First-principles data

Within r²SCAN, Zr at the Σ7 (321)[-111] symmetric tilt grain boundary in fcc Rh (one solute atom per 0.81 nm²) (remark: this method missed its lab check) is found to have a min E_seg vs. substitutional solute in bulk Rh (E_seg < 0: segregation favored) of -0.41 eV.